Simulation summary

| Formula | Symmetry | Case | Method | Calculated energy band gap [eV] |
|---|---|---|---|---|
| hexagonal zirconium monoxide | P-62m, #189 | shear strain of +1.8% between the [0001] and [1-100] directions | GGA-PBEsol | 0.00 |
| NbWHfC3 | P3m1, #156 | - | GGA-PBEsol | 0.00 |
| MgNi | R-3m, #166 | - | GGA-PBEsol | 0.00 |
| ScLaPt2Al2 | P-3m1, #164 | - | vdW-DF3-opt1 | 0.00 |